{"formula": "Cr3Au", "sg": "Pm-3n", "case": "using the V3Au cell parameters", "xc": "r2SCAN+rVV10", "magnetic moment per atom [Bohr magnetons per atom]": 0.77}
{"formula": "Ta2Mn2Cr3Ru", "sg": "Pmmm", "xc": "MACE-MPA-0 (machine-learned potential)", "lowest optical-branch frequency at the BZ center (negative for an imaginary mode) [1/cm]": 93.22}
{"formula": "Hf4NbC4", "sg": "I4/m", "xc": "PET-MAD-S 1.6 (machine-learned potential)", "bulk elastic modulus [GPa]": 189}
{"formula": "WInOBr4", "sg": "C2/m", "case": "biaxially strained by -1.5% in the (100) plane", "xc": "rev-vdW-DF2", "DOS within ~0.2 eV of E_F [states/eV per atom]": 0.810, "elastic strain energy [meV per atom]": 5.680, "⟨σ_∥⟩ (tension positive) [GPa]": -2.388}
{"formula": "GaLuO3", "sg": "P2/m", "xc": "HSE", "remark": "doubtful", "directionally averaged hole effective mass (harmonic mean) [m_0]": 2.515}
{"formula": "Cs2MnF4", "sg": "I4/mmm", "xc": "r²SCAN", "formation enthalpy [eV/atom]": -2.98}
{"formula": "cinnabar CdTe", "sg": "P3121", "case": "+1.5% shear strain between [11-20] and [1-100]", "xc": "GGA-PBEsol", "⟨d_NN⟩ [angstrom]": 2.823, "distance from cadmium to the closest atom in its first coordination shell [angstrom]": 2.821, "longest Cd bond length in the first coordination shell [angstrom]": 2.835}
{"formula": "Sc5Co4Sb", "sg": "P4/mmm", "case": "magnetic moments reversed on every other (110) plane", "xc": "GGA-PBEsol", "DOS within ~0.4 eV of E_F [states/eV per atom]": 0.567, "spin polarization P close to the Fermi level [%]": 2.79, "ΔE vs. the FM-initialized calculation [meV per Co atom]": -3.43}